Simulation summary

At the HSEsol level, CeMnGe [P4/nmm] shows a theoretical band gap of 0.00 eV.
At the LDA (VWN) level, LaPd4Au [Cmmm] shows a theoretical band gap of 0.00 eV.